DFT results

amorphous InGaZnO4 of low density (4.75 g/cm³), Zn atom (bonded to 4 O; 3.60 Å from the defect) at an O vacancy holding one H (charge +1; as H on metal; the missing O was bonded to 1 Ga and 3 Zn; nearest metals Ga at 1.7 Å, Zn at 2.0 Å, Zn at 2.3 Å, Zn at 2.6 Å and Ga at 3.8 Å) by r²SCAN (remark: such values missed their lab check; a learned potential made the glass) -> ⁶⁷Zn quadrupole coupling constant (C_Q) 23.8 MHz, EFG asymmetry parameter η 0.32